| crystal | space group | functional | result |
|---|---|---|---|
| orthorhombic HfNiCu | Cmmm, orthorhombic | r2SCAN meta-GGA | electrons per atom (filled shells, Hf 5d) 3.3; band centre from the Fermi level (filled shells, Hf 5d) -2.72 eV; electrons per atom (filled shells, Ni 3d) 8.8; band centre from the Fermi level (filled shells, Ni 3d) -1.86 eV; electrons per atom (filled shells, Cu 3d) 9.6; band centre from the Fermi level (filled shells, Cu 3d) -3.67 eV |
| cubic Ce6Pd6P17 | I-43m, cubic | r2SCAN meta-GGA | electrons per atom (filled shells, P 3p) 3.5; band centre from the Fermi level (filled shells, P 3p) -4.16 eV |
| monoclinic MgZn2(AsO4)2 | P21/c, monoclinic | r2SCAN meta-GGA | electrons per atom (filled shells, Zn 3d) 9.9; band centre from the valence band top (filled shells, Zn 3d) -3.89 eV; electrons per atom (filled shells, As 4s) 0.5; band centre from the valence band top (filled shells, As 4s) -8.57 eV; electrons per atom (filled shells, As 4p) 1.2; band centre from the valence band top (filled shells, As 4p) -4.67 eV |
| tetragonal Sc2MgAg2 | P4/mbm, tetragonal | r2SCAN meta-GGA | electrons per atom (filled shells, Sc 3d) 1.9; band centre from the Fermi level (filled shells, Sc 3d) -1.52 eV; electrons per atom (filled shells, Ag 4d) 9.7; band centre from the Fermi level (filled shells, Ag 4d) -5.51 eV |
| rhombohedral Cu3TaTe3S | R3m, rhombohedral | r2SCAN+rVV10 | electrons per atom (filled shells, Cu 3d) 9.7; band centre from the valence band top (filled shells, Cu 3d) -2.65 eV; electrons per atom (filled shells, Ta 5d) 4.1; band centre from the valence band top (filled shells, Ta 5d) -3.15 eV; electrons per atom (filled shells, Te 5s) 1.8; band centre from the valence band top (filled shells, Te 5s) -11.49 eV |
| tetragonal Zr4AuAs | P4/mcc, tetragonal | r2SCAN meta-GGA | electrons per atom (filled shells, As 4p) 3.6; band centre from the Fermi level (filled shells, As 4p) -4.21 eV |
| monoclinic Y4CuGa | C2/c, monoclinic | r2SCAN meta-GGA | electrons per atom (filled shells, Y 4d) 2.0; band centre from the Fermi level (filled shells, Y 4d) -1.28 eV; electrons per atom (filled shells, Cu 3d) 9.7; band centre from the Fermi level (filled shells, Cu 3d) -3.38 eV; electrons per atom (filled shells, Ga 4s) 1.2; band centre from the Fermi level (filled shells, Ga 4s) -6.20 eV |
| rhombohedral magnesium monosulfide | R3m, rhombohedral | r2SCAN meta-GGA | electrons per atom (filled shells, S 3p) 5.5; band centre from the valence band top (filled shells, S 3p) -1.27 eV |
| orthorhombic Sr6Ag3Fe5O10Se4 | C222, orthorhombic | r2SCAN meta-GGA | electrons per atom (filled shells, Ag 4d) 9.8; band centre from the Fermi level (filled shells, Ag 4d) -5.21 eV; electrons per atom (filled shells, Fe 3d) 6.0; band centre from the Fermi level (filled shells, Fe 3d) -5.03 eV; electrons per atom (filled shells, O 2p) 5.2; band centre from the Fermi level (filled shells, O 2p) -4.70 eV |
| Ni5ZnGa2 | I4/mmm | r2SCAN meta-GGA | electrons per atom (filled shells, Ga 4p) 2.6; band centre from the Fermi level (filled shells, Ga 4p) -4.64 eV |
| C10H8F5O4Re | P-1 | r2SCAN+rVV10 | electrons per atom (filled shells, Re 5d) 4.0; band centre from the valence band top (filled shells, Re 5d) -5.26 eV; electrons per atom (filled shells, H 1s) 0.7; band centre from the valence band top (filled shells, H 1s) -4.66 eV; electrons per atom (filled shells, C 2p) 2.6; band centre from the valence band top (filled shells, C 2p) -4.88 eV |
| monoclinic TlAgGeBr4 | P21/m, monoclinic | r2SCAN+rVV10 | electrons per atom (filled shells, Tl 6s) 2.0; band centre from the valence band top (filled shells, Tl 6s) -3.84 eV; electrons per atom (filled shells, Tl 6p) 0.8; electrons per atom (filled shells, Ag 4d) 9.9; band centre from the valence band top (filled shells, Ag 4d) -2.47 eV; electrons per atom (filled shells, Ge 4s) 1.9 |
| orthorhombic LuRhAl | Pnma, orthorhombic | r2SCAN meta-GGA | electrons per atom (filled shells, Lu 5d) 2.0; band centre from the Fermi level (filled shells, Lu 5d) -2.71 eV; electrons per atom (filled shells, Lu 4f) 14; band centre from the Fermi level (filled shells, Lu 4f) -4.75 eV; electrons per atom (filled shells, Rh 4d) 8.5; band centre from the Fermi level (filled shells, Rh 4d) -2.75 eV |
| tetragonal La2MgCoTe | P4/mmm, tetragonal | r2SCAN+rVV10 | electrons per atom (filled shells, La 5d) 2.5; band centre from the Fermi level (filled shells, La 5d) -2.47 eV; electrons per atom (filled shells, La 4f) 0.3; band centre from the Fermi level (filled shells, La 4f) -1.60 eV; electrons per atom (filled shells, Co 3d) 8.0; band centre from the Fermi level (filled shells, Co 3d) -2.10 eV |
| hexagonal HfPdSn | P63mc, hexagonal | r2SCAN meta-GGA | electrons per atom (filled shells, Hf 5d) 3.0; band centre from the Fermi level (filled shells, Hf 5d) -2.66 eV; electrons per atom (filled shells, Pd 4d) 9.2; band centre from the Fermi level (filled shells, Pd 4d) -4.16 eV; electrons per atom (filled shells, Sn 5s) 1.3; band centre from the Fermi level (filled shells, Sn 5s) -8.45 eV |
| orthorhombic samarium sesquitelluride | Pnma, orthorhombic | r2SCAN+rVV10 | electrons per atom (filled shells, Sm 5d) 2.0; electrons per atom (filled shells, Te 5s) 1.7; band centre from the valence band top (filled shells, Te 5s) -10.83 eV; electrons per atom (filled shells, Te 5p) 4.5; band centre from the valence band top (filled shells, Te 5p) -2.42 eV |
| tetragonal HfZrAg2Ge4 | P4mm, tetragonal | r2SCAN meta-GGA | electrons per atom (filled shells, Ge 4s) 1.4; band centre from the Fermi level (filled shells, Ge 4s) -8.47 eV; electrons per atom (filled shells, Ge 4p) 2.8; band centre from the Fermi level (filled shells, Ge 4p) -3.00 eV |
| monoclinic Y2Ru2Al | C2/c, monoclinic | r2SCAN meta-GGA | electrons per atom (filled shells, Y 4d) 1.9; band centre from the Fermi level (filled shells, Y 4d) -2.06 eV; electrons per atom (filled shells, Ru 4d) 7.6; band centre from the Fermi level (filled shells, Ru 4d) -1.93 eV; electrons per atom (filled shells, Al 3p) 2.1; band centre from the Fermi level (filled shells, Al 3p) -2.58 eV |
| cubic BaCaInGa | F-43m, cubic | r2SCAN meta-GGA | electrons per atom (filled shells, Ga 4s) 1.7; band centre from the Fermi level (filled shells, Ga 4s) -5.59 eV; electrons per atom (filled shells, Ga 4p) 2.6; band centre from the Fermi level (filled shells, Ga 4p) -1.20 eV |
| monoclinic NaYbAs2O7 | C2, monoclinic | r2SCAN meta-GGA | electrons per atom (filled shells, As 4p) 1.2; band centre from the valence band top (filled shells, As 4p) -4.99 eV; electrons per atom (filled shells, O 2p) 5.0; band centre from the valence band top (filled shells, O 2p) -2.60 eV |
| MgTi5Co4 | P4/mmm | r2SCAN meta-GGA | electrons per atom (filled shells, Ti 3d) 3.0; band centre from the Fermi level (filled shells, Ti 3d) -2.05 eV; electrons per atom (filled shells, Co 3d) 7.8; band centre from the Fermi level (filled shells, Co 3d) -2.63 eV |
| orthorhombic CePd3In2 | Pnma, orthorhombic | r2SCAN meta-GGA | electrons per atom (filled shells, Ce 5d) 2.1; band centre from the Fermi level (filled shells, Ce 5d) -2.72 eV; electrons per atom (filled shells, Ce 4f) 1.2; band centre from the Fermi level (filled shells, Ce 4f) -0.40 eV; electrons per atom (filled shells, Pd 4d) 9.3; band centre from the Fermi level (filled shells, Pd 4d) -3.16 eV |
| Sr2GaAl2 | C2/m | r2SCAN meta-GGA | electrons per atom (filled shells, Ga 4s) 1.2; band centre from the Fermi level (filled shells, Ga 4s) -6.47 eV; electrons per atom (filled shells, Ga 4p) 2.8; band centre from the Fermi level (filled shells, Ga 4p) -1.92 eV; electrons per atom (filled shells, Al 3p) 2.6; band centre from the Fermi level (filled shells, Al 3p) -1.67 eV |
| tetragonal K2OsO2Cl4 | I4/mmm, tetragonal | r2SCAN meta-GGA | electrons per atom (filled shells, K 3p) 6.0; band centre from the valence band top (filled shells, K 3p) -12.30 eV; electrons per atom (filled shells, Os 5d) 5.4; band centre from the valence band top (filled shells, Os 5d) -4.21 eV; electrons per atom (filled shells, O 2p) 4.6; band centre from the valence band top (filled shells, O 2p) -3.10 eV |